Calculated properties

Compound	Symmetry	Case	Method	Remark	Calculated band gap [eV]	experimental value
Ag2H2OSe	Pm	+3% shear, axes [010] and [100]	HSE06+D3(BJ)	doubtful: the step to a band edge, which was taken from another method's bands, may not hold here	0.57	-
fcc elemental thallium	-	+4.5% shear, axes [001] and [110]	PBE	-	0.00	unstrained Tl (P63/mmc): band gap 0 eV (a metal, no gap)
TaWMoS6	P3m1	+1.5% biaxial strain in (0001), no Poisson relaxation	r2SCAN+D3(BJ)	-	0.00	-
ordered In0.5Al0.5Sb	P3m1	-1% [11-20] uniaxial strain	GLLB-SC	-	0.86	-